Simulation summary

[LDA on r²SCAN+rVV10 geometries] freestanding Hf0.5Zr0.5O2 membrane with (100) faces and 6 cation layers, derived from the antipolar orthorhombic Pbca polymorph, indices defined for lattice constants 10.0, 5.2, 5.1 Å, hafnium and zirconium occupying alternate planes, double-sided adsorption with 2 H2O per side in a 27 Å² cell (remark: not checked against measurements): relative energy (references: bulk monoclinic P21/c and free H2O, 0 K) = -94.0 meV per cation, bulk energy difference ΔE, parent phase minus monoclinic (P21/c) phase = 26.8 meV per cation
[r²SCAN on r²SCAN+rVV10 geometries] a free-standing (010) film of 6 cation layers cut from polar orthorhombic (Pca21) ZrO2, polar axis c, with 3 H2O taken up on each face per 27 Å² cell (remark: not checked against measurements): relative energy (references: bulk monoclinic P21/c and free H2O, 0 K) = -92.0 meV per cation, bulk energy difference ΔE, parent phase minus monoclinic (P21/c) phase = 50.0 meV per cation